Computed values

formula, space group, method, phonon contribution to the Helmholtz free energy (T = 50 K) [meV per atom], phonon contribution to the Helmholtz free energy (T = 100 K) [meV per atom], phonon contribution to the Helmholtz free energy (T = 200 K) [meV per atom], phonon contribution to the Helmholtz free energy (T = 298 K) [meV per atom], phonon contribution to the Helmholtz free energy (T = 600 K) [meV per atom], phonon contribution to the Helmholtz free energy (T = 1000 K) [meV per atom]
C6H12N2S2, P21/c, r2SCAN+rVV10, 231, 230, 225, 217, 177, 89
In5CoLa, P4/mmm, DFT (r2SCAN), 19, 13, -14, -54, -218, -496
Bi2O2(SO4), C2/c, DFT (r2SCAN), 72, 69, 56, 36, -62, -246
ZnCaSrP2, Cmc21, DFT (r2SCAN), 34, 30, 13, -15, -142, -371
RbF·H2O, Pnma, DFT (r2SCAN), 150, 146, 131, 110, 13, -160
four-layer hexagonal RuBaO3, -, DFT (r2SCAN), 54, 52, 40, 19, -83, -275
Mg2SiO4, Fddd, DFT (r2SCAN), 84, 83, 76, 63, -9, -158
TaNSe, R-3m, r2SCAN+rVV10, 55, 52, 40, 18, -86, -280